amorphous In-Ga oxide (In:Ga = 1:2), O atom (bonded to 3 In and 1 Ga; 3.56 Å from the defect) at interstitial H (charge -1; as H on metal; nearest metals Ga at 1.7 Å, In at 2.1 Å, Ga at 2.5 Å, Ga at 3.1 Å and Ga at 3.4 Å); r2SCAN (remark: such values missed their lab check; a learned potential made the glass; usually not the lowest form at this charge); electric quadrupole coupling constant C_Q of the O-17 nucleus -2.26 MHz; quadrupolar asymmetry 0.65
a-Ga-Zn-O (cation ratio Ga:Zn = 2:1), O atom (bonded to 2 Ga and 1 Zn; 3.59 Å from the defect) at an O vacancy (charge 0; the missing O was bonded to 2 Ga and 1 Zn; nearest metals Ga at 1.6 Å, Zn at 1.8 Å, Ga at 2.3 Å, Ga at 2.5 Å and Zn at 3.4 Å); HSE06 on r²SCAN geometries (remark: such values missed their lab check; a learned potential made the glass); electric quadrupole coupling constant C_Q of the O-17 nucleus 5.68 MHz
amorphous 2:3:1 indium-gallium-zinc oxide, O atom (bonded to 2 Ga and 1 Zn; 2.47 Å from the defect) at interstitial H (charge -1; as a hydroxyl; nearest metals Ga at 2.5 Å, In at 2.7 Å, Ga at 2.9 Å, In at 2.9 Å and Ga at 3.1 Å); r2SCAN (remark: such values missed their lab check; a learned potential made the glass; metals trap two of the electrons, and in HSE06 such forms are almost never as stable as charge +1); electric quadrupole coupling constant C_Q of the O-17 nucleus 4.83 MHz; quadrupolar asymmetry 0.59
amorphous 1:4:1 indium-gallium-zinc oxide, O atom (bonded to 1 In and 2 Ga at 1.82 to 2.22 Å), pristine structure from quench run 7; r²SCAN with semicore states (remark: such values missed their lab check; a learned potential made the glass; the sign means little, as η is near 1); electric quadrupole coupling constant C_Q of the O-17 nucleus 4.52 MHz